Simulation summary

crystal & space group & functional & mean density of states in a window of roughly ±0.2 eV centred on EF [states/eV per atom] & mean magnitude of the group velocity on the Fermi surface [10⁵ m/s] \\
\hline
HfAg & P21/m & LDA (VWN) & 1.113 & 2.306 \\